First-principles data

Task: estimate the r²SCAN with half a core hole result for an O atom (of a hydroxyl; neighbours Zn at 1.99 Å (which has 4 O), In at 2.17 Å (5 O), In at 2.59 Å (6 O); H at 1.010 Å; 1.01 Å from the defect) at interstitial H (charge +1; as a hydroxyl; nearest metals Zn at 2.4 Å, In at 2.6 Å, In at 2.7 Å, Zn at 2.8 Å and Ga at 2.9 Å) in amorphous In-Ga-Zn-O (In:Ga:Zn = 2:2:1) (1 eV broadening, energy scale calibrated to ZnO's measured peak) (remark: such values missed their lab check; a learned potential made the glass).
Answer: onset of the O K-edge absorption (where the cross-section reaches 0.25 Mb) 532.64 eV, centroid of the O K-edge absorption (over 528 to 548 eV) 540.00 eV, peak energy of the O K-edge absorption (1st of 2 peaks) 534.2 eV and peak energy of the O K-edge absorption (2nd of 2 peaks) 540.9 eV

Q: What does r²SCAN with a full core hole give for an O atom (neighbours Ga at 1.83 Å (which has 4 O), Zn at 1.92 Å (4 O), Zn at 1.98 Å (4 O)) in amorphous In-Ga-Zn oxide (In:Ga:Zn = 1:1:4) (defect-free, quenched sample 2, 1 eV broadening, energy scale calibrated to ZnO's measured peak) (remark: such values missed their lab check; a learned potential made the glass)?
A: The onset of the O K-edge absorption (where the cross-section reaches 0.25 Mb) is 532.29 eV, the centroid of the O K-edge absorption (over 528 to 548 eV) is 538.46 eV, the peak energy of the O K-edge absorption (1st of 2 peaks) is 534.5 eV and the peak energy of the O K-edge absorption (2nd of 2 peaks) is 537.0 eV.

Q: What does r²SCAN with a full core hole give for an O atom (neighbours Zn at 1.93 Å (which has 5 O), Zn at 1.99 Å (4 O), In at 2.09 Å (6 O), Zn at 2.33 Å (5 O)) in a-InGaZnO₄ (defect-free, quenched sample 5, 1 eV broadening, energy scale calibrated to ZnO's measured peak) (remark: such values missed their lab check; a learned potential made the glass)?
A: The onset of the O K-edge absorption (where the cross-section reaches 0.25 Mb) is 531.78 eV, the centroid of the O K-edge absorption (over 528 to 548 eV) is 538.42 eV, the peak energy of the O K-edge absorption (1st of 3 peaks) is 534.7 eV, the peak energy of the O K-edge absorption (2nd of 3 peaks) is 538.1 eV and the peak energy of the O K-edge absorption (3rd of 3 peaks) is 541.6 eV.

Task: estimate the r²SCAN with half a core hole result for an O atom (neighbours Zn at 2.08 Å (which has 4 O), In at 2.11 Å (5 O), In at 2.23 Å (6 O), In at 2.25 Å (5 O)) in amorphous In-Zn oxide (In:Zn = 1:1) (defect-free, quenched sample 2, 1 eV broadening, energy scale calibrated to ZnO's measured peak) (remark: such values missed their lab check; a learned potential made the glass).
Answer: onset of the O K-edge absorption (where the cross-section reaches 0.25 Mb) 531.24 eV, centroid of the O K-edge absorption (over 528 to 548 eV) 538.26 eV, peak energy of the O K-edge absorption (1st of 3 peaks) 533.9 eV, peak energy of the O K-edge absorption (2nd of 3 peaks) 537.0 eV and peak energy of the O K-edge absorption (3rd of 3 peaks) 542.5 eV

Task: estimate the r²SCAN with a full core hole result for an O atom (neighbours Zn at 1.97 Å (which has 4 O), In at 2.10 Å (6 O), In at 2.25 Å (6 O), In at 2.60 Å (6 O)) in amorphous In-Ga-Zn-O (In:Ga:Zn = 3:1:2) (defect-free, quenched sample 3, 1 eV broadening, energy scale calibrated to ZnO's measured peak) (remark: such values missed their lab check; a learned potential made the glass).
Answer: onset of the O K-edge absorption (where the cross-section reaches 0.25 Mb) 531.15 eV, centroid of the O K-edge absorption (over 528 to 548 eV) 538.16 eV, peak energy of the O K-edge absorption (1st of 2 peaks) 533.1 eV and peak energy of the O K-edge absorption (2nd of 2 peaks) 537.5 eV

Task: estimate the r²SCAN with half a core hole result for an O atom (neighbours Ga at 1.87 Å (which has 5 O), Ga at 1.89 Å (5 O), Ga at 1.89 Å (4 O); 2.71 Å from the defect) at an O vacancy (charge +2; the missing O was bonded to 3 Ga; nearest metals Ga at 1.9 Å, Ga at 2.1 Å, Ga at 2.3 Å, Ga at 3.0 Å and Ga at 3.1 Å) in a-Ga₂O₃ (1 eV broadening, energy scale calibrated to ZnO's measured peak) (remark: such values missed their lab check; a learned potential made the glass; includes a lasting rearrangement of the glass).
Answer: onset of the O K-edge absorption (where the cross-section reaches 0.25 Mb) 532.86 eV, centroid of the O K-edge absorption (over 528 to 548 eV) 539.62 eV, peak energy of the O K-edge absorption (1st of 3 peaks) 535.3 eV, peak energy of the O K-edge absorption (2nd of 3 peaks) 537.9 eV and peak energy of the O K-edge absorption (3rd of 3 peaks) 540.8 eV

Q: What does r²SCAN with a full core hole give for an O atom (neighbours Ga at 1.80 Å (which has 4 O), In at 2.14 Å (6 O), In at 2.22 Å (6 O)) in amorphous In-Ga-O with In:Ga = 1:1 (defect-free, quenched sample 4, 1 eV broadening, energy scale calibrated to ZnO's measured peak) (remark: such values missed their lab check; a learned potential made the glass)?
A: The onset of the O K-edge absorption (where the cross-section reaches 0.25 Mb) is 531.95 eV, the centroid of the O K-edge absorption (over 528 to 548 eV) is 538.64 eV, the peak energy of the O K-edge absorption (1st of 4 peaks) is 533.5 eV, the peak energy of the O K-edge absorption (2nd of 4 peaks) is 536.0 eV, the peak energy of the O K-edge absorption (3rd of 4 peaks) is 539.8 eV and the peak energy of the O K-edge absorption (4th of 4 peaks) is 546.5 eV.

Task: estimate the r²SCAN with half a core hole result for an O atom (neighbours Zn at 1.91 Å (which has 4 O), In at 2.15 Å (5 O), In at 2.35 Å (6 O), In at 2.43 Å (6 O); 2.79 Å from the defect) at an O vacancy (charge +2; the missing O was bonded to 2 In and 2 Zn; nearest metals Zn at 1.9 Å, In at 2.2 Å, In at 2.3 Å, Zn at 2.6 Å and Ga at 3.2 Å) in amorphous In-Ga-Zn oxide (In:Ga:Zn = 5:1:6) (1 eV broadening, energy scale calibrated to ZnO's measured peak) (remark: such values missed their lab check; a learned potential made the glass).
Answer: onset of the O K-edge absorption (where the cross-section reaches 0.25 Mb) 530.86 eV, centroid of the O K-edge absorption (over 528 to 548 eV) 538.23 eV, peak energy of the O K-edge absorption (1st of 4 peaks) 533.5 eV, peak energy of the O K-edge absorption (2nd of 4 peaks) 536.6 eV, peak energy of the O K-edge absorption (3rd of 4 peaks) 538.5 eV and peak energy of the O K-edge absorption (4th of 4 peaks) 545.9 eV